We ran ωB97X-D3(BJ) on the prereaction adduct in the vapor-phase silylation CuI + SiHCl₃ → Cu(SiCl₃) + HI (multiplicity: singlet) and found that its separation of the hydrogen and iodine atoms between which the reaction forms a bond is 4.29 Å and its H-I Mayer bond order (bond formed by the reaction) is 0.00.